Simulation summary

| Crystal | Space group | System | Functional | Remark | Result |
|---|---|---|---|---|---|
| Ca6AuSb2 | P-62m | (10-10) surface, 7.1 Å film | HSE06 | - | electron work function 2.87 eV |
| CuBiIn4Se8 | R3m | neutral Se vacancy (next to 1 Cu and 3 In), 28-atom cell, from the pure elements | LDA | doubtful: it includes the strain energy of another functional's geometry | defect formation enthalpy ΔHf 1.90 eV |
| orthorhombic CsPbIBr2 | Cmc21, no. 36 | - | PBEsol | - | electron effective mass m* 0.52 m0 |
| monoclinic CsCuAs | C2/m, no. 12 | (010) face, 4.1 Å thick layer | r²SCAN+SOC | doubtful: it includes the strain energy of another functional's geometry | surface formation energy 0.61 J/m^2 |
| Pt3Ag5 | P4/mmm | (110) surface, 9.9 Å film | BLYP | - | density of states N(E) averaged over approximately EF ± 0.2 eV 0.663 states/eV per atom |
| wolframite-type ScTaO4 | - | Ce(Sc), 1/4 substitution | PBEsol | - | lattice parameter along the a axis 4.909 angstrom; lattice parameter b 5.667 angstrom; cell parameter along the c axis 5.178 angstrom; mean distance between the dopant and its 6 nearest neighbours 2.321 angstrom; relative change in volume per atom 3.813 % |
| Y3Ge2 | P4/mbm | - | SevenNet-l3i5 (machine-learned potential) | without LO-TO splitting | ω_max(Γ) 192 cm⁻¹ |
| tetragonal Mn2AlSi | P4/mmm, no. 123 | (110) face, 8.1 Å thick layer | r²SCAN | - | average nearest-neighbor distance ⟨dNN⟩ 2.501 angstrom; film thickness t from the outermost nuclear positions 7.173 angstrom; shortest nearest-neighbor distance 2.475 angstrom |
| orthorhombic Ti3AuAl2 | Cmmm, no. 65 | - | r²SCAN | - | ΔEf -0.47 eV/atom |
| rhombohedral In5NAs3Sb | R3m, no. 160 | (11-20) face, 4.2 Å thick layer | SG4 | - | calculated minimum direct energy gap 1.491 eV |
| CuHgInTe3 | Cm | (010) surface, 11.1 Å film | HISS | - | ionisation energy 5.48 eV |
| orthorhombic Nb5Ru6Pt | Immm, no. 71 | - | r²SCAN | - | lattice parameter along the a axis 4.293 angstrom; lattice parameter b 6.820 angstrom; cell parameter along the c axis 12.78 angstrom; volumetric mass density 11.24 g/cm³; average nearest-neighbor distance ⟨dNN⟩ 2.651 angstrom; mean interatomic distance between ruthenium and its 13 nearest neighbouring atoms 2.859 angstrom |
| trigonal ScZr2N3 | P-3m1, no. 164 | (10-10) face, 8.3 Å thick layer | PBEsol | - | surface formation energy 3.33 J/m^2 |
| CuAl8 | - | (100) thin film, film thickness ~8 Å, {110}-oriented with respect to the parent cubic axes, Ga in place of the outermost Al | r²SCAN | - | calculated band-gap energy 0.00 eV |
| In4NPAs2 | Pmm2 | - | HSEsol | - | calculated energy separation between the highest filled and lowest empty states 0.000 eV |
| tetragonal Ta3Nb4 | I4/mmm, no. 139 | W(Ta) (site 1 of 2), 1/15 substitution | BEEF-vdW | - | density of states N(E) averaged over approximately EF ± 0.4 eV 1.394 states/eV per atom |
| monoclinic Ca3Pt2Rh2Ge4 | C2/m, no. 12 | Si(Ge) (3-fold site), 1/12 substitution | AM05 | doubtful: it includes the strain energy of another functional's geometry | ΔE_sub -0.26 eV |
| orthorhombic HfZr5In6 | Immm, no. 71 | (001) face, 13.2 Å thick layer | PBEsol | - | density of states N(E) averaged over approximately EF ± 0.2 eV 0.759 states/eV per atom |
| MgZrPdAg | F-43m | - | PBEsol | - | density of states N(E) averaged over approximately EF ± 0.2 eV 0.773 states/eV per atom; ⟨vF⟩ 4.016 10⁵ m/s; VRH shear modulus G 34.25 GPa; E_Hill 93.74 GPa; second-order elastic constant C11 148.1 GPa; second-order elastic constant C12 104.0 GPa |
| tetragonal Pb4MgSe4S | I4, no. 79 | - | WC | doubtful: it includes the strain energy of another functional's geometry | ΔEf -0.75 eV/atom |
| rhombohedral UO2F2 | R-3m, no. 166 | - | rVV10 | - | calculated minimum direct energy gap 2.247 eV |
| triclinic Zr3S | P1, no. 1 | neutral S(i), S-rich environment, 32 atoms per supercell | PBEsol | - | defect formation enthalpy ΔHf -0.67 eV |
| tetragonal CsAgC2 | P42/mmc, no. 131 | neutral H(i), 32-atom supercell, referenced to the pure elements | HSE06 | - | defect formation enthalpy ΔHf 1.23 eV |
| 1T-TiS2 | P-3m1 | Ni substituting for Ti, 1 in 9 | HSE06 | doubtful: it includes the strain energy of another functional's geometry | ΔE_sub 4.25 eV |